{"compound": "layered hexagonal (held flat) AlN with B on 4.17% of the cation sites and Y on 4.17% of the cation sites", "system": "stress-free, one quasi-random Al44B2Y2N48 cell", "method": "HSE06 on r2SCAN+rVV10 geometries", "remark": "not checked against measurements", "energy referenced to the wurtzite polymorph [meV per formula unit]": 259.4}
{"compound": "rock-salt AlN co-doped with 16.7 at.% Ga and 16.7 at.% Gd (cation basis)", "system": "σ = 0, single SQS configuration, Al32Ga8Gd8N48", "method": "PBEsol", "remark": "the same calculation in r2SCAN+rVV10 missed its lab check", "energy referenced to the wurtzite polymorph [meV per formula unit]": 357.2}
{"compound": "Li-P co-doped h-BN-like GaN (4.17% Li, 4.17% P of cation sites), constrained to be planar", "system": "σ = 0, single SQS configuration, Ga44Li2P2N48", "method": "PBEsol", "remark": "not checked against measurements", "energy referenced to the wurtzite polymorph [meV per formula unit]": 434.5}
{"compound": "Li-Ta co-doped h-BN-like GaN (4.17% Li, 4.17% Ta of cation sites), constrained to be planar", "system": "σ = 0, single SQS configuration, Ga44Li2Ta2N48", "method": "LDA", "remark": "not checked against measurements", "energy referenced to the wurtzite polymorph [meV per formula unit]": 377.6}